DFT results

Task: estimate the r²SCAN result for La3BCCl3 (P-1, No. 2).
Answer: mean Bader basin volume (La) 23.0 Å³, mean Bader basin volume (B) 11.0 Å³, mean Bader basin volume (C) 16.9 Å³ and mean Bader basin volume (Cl) 27.3 Å³

Q: What does r²SCAN give for Na4Rh3VS8 (R-3m, No. 166)?
A: The mean Bader basin volume (Na) is 9.0 Å³, the mean Bader basin volume (Rh) is 14.3 Å³, the mean Bader basin volume (V) is 9.8 Å³ and the mean Bader basin volume (S) is 24.5 Å³.

Q: What does r2SCAN+rVV10 give for Ag2U3S8 (C2/m)?
A: The mean Bader basin volume (Ag) is 20.2 Å³, the mean Bader basin volume (U) is 18.8 Å³ and the mean Bader basin volume (S) is 27.7 Å³.

Q: What does r²SCAN give for TaVPd6 (P4/mmm)?
A: The mean Bader basin volume (Ta) is 12.8 Å³, the mean Bader basin volume (V) is 10.7 Å³ and the mean Bader basin volume (Pd) is 16.1 Å³.

Q: What does r2SCAN+rVV10 give for Cs3Ce3SnS8 (R-3m, No. 166)?
A: The mean Bader basin volume (Cs) is 37.4 Å³, the mean Bader basin volume (Ce) is 20.2 Å³, the mean Bader basin volume (Sn) is 17.2 Å³ and the mean Bader basin volume (S) is 33.5 Å³.

Task: estimate the r2SCAN+U+rVV10 result for Ag3MnBr2Cl6 (P-1, No. 2).
Answer: mean Bader basin volume (Ag) 17.8 Å³, mean Bader basin volume (Mn) 9.8 Å³, mean Bader basin volume (Br) 31.1 Å³ and mean Bader basin volume (Cl) 26.4 Å³

Q: What does r²SCAN give for Bi7O4(PO4)4 (P-1)?
A: The mean Bader basin volume (Bi) is 18.5 Å³, the mean Bader basin volume (P) is 2.8 Å³ and the mean Bader basin volume (O) is 14.3 Å³.

Q: What does r²SCAN give for Li4ZrRuO6 (C2, No. 5)?
A: The mean Bader basin volume (Li) is 3.0 Å³, the mean Bader basin volume (Zr) is 9.8 Å³, the mean Bader basin volume (Ru) is 10.7 Å³ and the mean Bader basin volume (O) is 13.7 Å³.